r2SCAN+rVV10 run on bare, unpassivated (100) TiN, C atom (bonded to 3 H, and to Ti of the surface) of intact adsorbed CH3, coverage 0.86 × 10¹⁴ cm⁻² finished: bond length C-H = 1.10 Å, bond length C-Ti (to the surface) = 2.16 Å, height above the adsorbate-free surface's top heavy atom = 2.3 Å
r2SCAN+rVV10 run on bare Cu2O(111), C atom (bonded to H and 2 C) of intact adsorbed acetylacetone (enol), coverage 0.81 per nm² (remark: another termination may be more stable; the surface is metastable, as it has a lower form; includes a rearrangement of the slab) finished: bond length C-H = 1.08 Å, shortest bond length C-C = 1.38 Å, longest bond length C-C = 1.41 Å, height above the adsorbate-free surface's top heavy atom = 3.4 Å